Simulation summary

La3Mg2Pd2Si4 (Immm, no. 71) / DFT (r2SCAN) / incompressibility 85 GPa
Co2Ta9Se6 (P-62m) / DFT (r2SCAN) / incompressibility 117 GPa
YMgAu2 (Fm-3m, no. 225) / DFT (r2SCAN) / incompressibility 92 GPa
Ca2Pd3ZnGa4 (P-4m2) / DFT (r2SCAN) / incompressibility 87 GPa
MoNi6Sb (Pmm2, no. 25) / DFT (r2SCAN) / incompressibility 219 GPa
CaY2Zn2 (Cmcm, no. 63) / DFT (r2SCAN) / incompressibility 47 GPa
Y4BS3 (Cmmm, no. 65) / DFT (r2SCAN) / incompressibility 91 GPa
La3NiRh2Sn3 (P-62m) / DFT (r2SCAN) / incompressibility 95 GPa
NiRu2Ga3 (P4/mmm, no. 123) / DFT (r2SCAN) / incompressibility 206 GPa
Ir2InGa2 (P4/mbm, no. 127) / DFT (r2SCAN) / incompressibility 180 GPa
Sr3PtGa3 (C2/m, no. 12) / DFT (r2SCAN) / incompressibility 42 GPa
NiGe3P4 (I-42m) / DFT (r2SCAN) / incompressibility 92 GPa